Simulation summary

With HSE06 hybrid DFT, we obtain for the Si(Hf)–Vac(O) pair in ferroelectric orthorhombic HfO2 (charge state -1, total spin 1/2, O site with CN = 3 (avg. O–Hf 2.10 Å), point group ≈ C1) (remark: the electron may be partly the host's own) a total hafnium spin population of 0.19 electrons, a total oxygen spin population of 0.31 electrons and a total silicon spin population of 0.49 electrons.